Computed values

scission of surface-bound NiO(CH2CHCH2) into surface-bound NiO and CH2CHCH2 on Ni(111) by harmonic transition-state theory on rev-vdW-DF2 (remark: this method missed its lab check on barriers) -> log₁₀ of the forward rate constant k_f (s⁻¹) at 200 °C 5.5, log₁₀ of the forward rate constant k_f (s⁻¹) at 300 °C 6.9, log₁₀ of the forward rate constant k_f (s⁻¹) at 400 °C 7.8, lg(k_rev/s⁻¹) at 300 °C, site-normalised, unit coverages 10.3